Simulation summary

formula  symmetry  case  functional  cell volume per atom [Å3/atom]
tetragonal Ga₂AsBi  P4̄m2  at 0.5 gigapascals  DFT (LDA)  21.7